DFT results

amorphous indium gallium zinc oxide with an atomic ratio of In:Ga:Zn = 2:1:2, Zn atom (bonded to 4 O; to 5 O without the defect; 3.93 Å from the defect) at an O vacancy (charge 0; the missing O was bonded to 1 In and 2 Ga; nearest metals Ga at 1.6 Å, Ga at 1.6 Å, In at 2.7 Å, Ga at 3.2 Å and Zn at 3.3 Å)
functional: r2SCAN
remark: such values missed their lab check; a learned potential made the glass
nuclear quadrupole coupling constant C_Q of ⁶⁷Zn: -15.5 MHz
η_Q: 0.20

melt-quenched amorphous InGaZnO4 (quench rate 270 K/ps), Zn atom (neighbours O at 1.86, 1.88 and 1.89 Å; nearest metal Zn at 3.09 Å; 2.22 Å from the defect) at an O vacancy (charge +2; the missing O was bonded to 1 Ga and 2 Zn; nearest metals Zn at 2.2 Å, Zn at 2.4 Å, Ga at 2.5 Å, Ga at 2.7 Å and Ga at 2.7 Å)
functional: LAK on r²SCAN geometries
remark: such values missed their lab check; a learned potential made the glass; includes a lasting rearrangement of the glass
nuclear quadrupole coupling constant C_Q of ⁶⁷Zn: 60.7 MHz
η_Q: 0.06

amorphous In-Ga-Zn oxide (In:Ga:Zn = 5:1:6), Zn atom (bonded to 5 O; 2.70 Å from the defect) at interstitial H (charge -1; as a hydroxyl; nearest metals In at 2.5 Å, In at 2.6 Å, Zn at 2.6 Å, Zn at 2.7 Å and In at 2.9 Å)
functional: LAK on r²SCAN geometries
remark: such values missed their lab check; a learned potential made the glass; it may ionize in a larger cell; metals trap two of the electrons, and in HSE06 such forms are almost never as stable as charge +1; includes a lasting rearrangement of the glass
nuclear quadrupole coupling constant C_Q of ⁶⁷Zn: -14.4 MHz

amorphous indium gallium zinc oxide with an atomic ratio of In:Ga:Zn = 1:3:6, Zn atom (bonded to 4 O at 1.95 to 2.13 Å), pristine structure from quench run 4
functional: r2SCAN
remark: such values missed their lab check; a learned potential made the glass
nuclear quadrupole coupling constant C_Q of ⁶⁷Zn: -22.3 MHz
η_Q: 0.49

amorphous In-Zn-O with In:Zn = 1:1, Zn atom (bonded to 4 O at 1.95 to 2.02 Å), pristine structure from quench run 2
functional: r²SCAN with semicore states
remark: such values missed their lab check; a learned potential made the glass; the sign means little, as η is near 1
nuclear quadrupole coupling constant C_Q of ⁶⁷Zn: -15.1 MHz

amorphous indium gallium zinc oxide with an atomic ratio of In:Ga:Zn = 3:1:2, Zn atom (bonded to 5 O at 2.03 to 2.36 Å), pristine structure from quench run 6
functional: r²SCAN with semicore states
remark: such values missed their lab check; a learned potential made the glass
nuclear quadrupole coupling constant C_Q of ⁶⁷Zn: -13.0 MHz

amorphous indium gallium zinc oxide with an atomic ratio of In:Ga:Zn = 10:1:1, Zn atom (bonded to 4 O; 3.91 Å from the defect) at an O vacancy holding one H (charge -1; as H on metal; the missing O was bonded to 2 In and 1 Ga; nearest metals Ga at 2.0 Å, In at 2.7 Å, In at 3.0 Å, In at 3.1 Å and In at 3.4 Å)
functional: r2SCAN
remark: such values missed their lab check; a learned potential made the glass; it may ionize in a larger cell; metals trap two of the electrons, and in HSE06 such forms are almost never as stable as charge +1; includes a lasting rearrangement of the glass
nuclear quadrupole coupling constant C_Q of ⁶⁷Zn: 12.2 MHz
η_Q: 0.72

amorphous indium gallium zinc oxide with an atomic ratio of In:Ga:Zn = 2:2:1, Zn atom (bonded to 4 O at 1.82 to 2.24 Å), pristine structure from quench run 8
functional: LAK on r²SCAN geometries
remark: such values missed their lab check; a learned potential made the glass
nuclear quadrupole coupling constant C_Q of ⁶⁷Zn: -45.0 MHz

amorphous indium gallium zinc oxide with an atomic ratio of In:Ga:Zn = 1:1:4, Zn atom (bonded to 4 O; 3.66 Å from the defect) at interstitial H (charge -1; as a hydroxyl; nearest metals Zn at 2.2 Å, Zn at 2.7 Å, In at 2.7 Å, Zn at 2.7 Å and Zn at 2.8 Å)
functional: HSE06 on r²SCAN geometries
remark: such values missed their lab check; a learned potential made the glass; it may ionize in a larger cell; metals trap two of the electrons, and in HSE06 such forms are almost never as stable as charge +1
nuclear quadrupole coupling constant C_Q of ⁶⁷Zn: -26.1 MHz

amorphous indium gallium zinc oxide with an atomic ratio of In:Ga:Zn = 4:2:3, Zn atom (bonded to 4 O; 3.86 Å from the defect) at an O vacancy (charge +2; the missing O was bonded to 2 In and 2 Zn; nearest metals In at 2.2 Å, Zn at 2.3 Å, Zn at 2.4 Å, In at 2.5 Å and In at 3.4 Å)
functional: LAK on r²SCAN geometries
remark: such values missed their lab check; a learned potential made the glass
nuclear quadrupole coupling constant C_Q of ⁶⁷Zn: -19.8 MHz

amorphous indium gallium zinc oxide with an atomic ratio of In:Ga:Zn = 1:1:2, Zn atom (bonded to 4 O; 2.61 Å from the defect) at an O vacancy (charge 0; the missing O was bonded to 1 In, 1 Ga and 2 Zn; nearest metals Zn at 1.8 Å, Ga at 2.1 Å, In at 2.5 Å, Zn at 2.6 Å and Zn at 2.9 Å)
functional: LAK on r²SCAN geometries
remark: such values missed their lab check; a learned potential made the glass
nuclear quadrupole coupling constant C_Q of ⁶⁷Zn: 41.6 MHz

amorphous In-Ga-Zn oxide (In:Ga:Zn = 2:1:1), Zn atom (bonded to 4 O; 2.61 Å from the defect) at interstitial H (charge -1; as a hydroxyl; nearest metals In at 2.6 Å, Zn at 2.6 Å, In at 2.6 Å, In at 2.6 Å and Zn at 2.7 Å)
functional: r2SCAN
remark: such values missed their lab check; a learned potential made the glass; it may ionize in a larger cell; metals trap two of the electrons, and in HSE06 such forms are almost never as stable as charge +1
nuclear quadrupole coupling constant C_Q of ⁶⁷Zn: 33.1 MHz
η_Q: 0.25

amorphous Ga-Zn-O with Ga:Zn = 1:5, Zn atom (bonded to 4 O; to 3 O without the defect; 3.63 Å from the defect) at an O vacancy (charge +2; the missing O was bonded to 4 Zn; nearest metals Zn at 2.4 Å, Zn at 2.5 Å, Zn at 2.5 Å, Zn at 2.7 Å and Zn at 3.6 Å)
functional: LAK on r²SCAN geometries
remark: such values missed their lab check; a learned potential made the glass
nuclear quadrupole coupling constant C_Q of ⁶⁷Zn: 29.2 MHz

amorphous indium gallium zinc oxide with an atomic ratio of In:Ga:Zn = 4:1:1, Zn atom (bonded to 4 O; 2.60 Å from the defect) at interstitial H (charge -1; as a hydroxyl; nearest metals In at 2.4 Å, Zn at 2.6 Å, In at 2.8 Å, In at 2.8 Å and In at 3.1 Å)
functional: HSE06 on r²SCAN geometries
remark: such values missed their lab check; a learned potential made the glass; metals trap two of the electrons, and in HSE06 such forms are almost never as stable as charge +1; includes a lasting rearrangement of the glass
nuclear quadrupole coupling constant C_Q of ⁶⁷Zn: 29.1 MHz

amorphous indium gallium zinc oxide with an atomic ratio of In:Ga:Zn = 3:1:1, Zn atom (bonded to 4 O; 3.92 Å from the defect) at an O vacancy (charge +2; the missing O was bonded to 3 In and 1 Ga; nearest metals Ga at 2.1 Å, In at 2.5 Å, In at 2.5 Å, In at 2.7 Å and In at 3.3 Å)
functional: HSE06 on r²SCAN geometries
remark: such values missed their lab check; a learned potential made the glass
nuclear quadrupole coupling constant C_Q of ⁶⁷Zn: -36.4 MHz

amorphous indium gallium zinc oxide with an atomic ratio of In:Ga:Zn = 2:3:1, Zn atom (bonded to 4 O; 3.60 Å from the defect) at an O vacancy (charge 0; the missing O was bonded to 1 In and 2 Ga; nearest metals Ga at 1.4 Å, Ga at 1.7 Å, In at 2.3 Å, Ga at 3.5 Å and Zn at 3.6 Å)
functional: LAK on r²SCAN geometries
remark: such values missed their lab check; a learned potential made the glass
nuclear quadrupole coupling constant C_Q of ⁶⁷Zn: 19.4 MHz